First-principles data

Pt3Ba4O9 [P1, #1]
functional: r2SCAN meta-GGA
bulk modulus: 101 GPa